Calculated properties

* Li2MgCoF6 [R3]: LDA+U largest spin moment on one atom 2.760 μB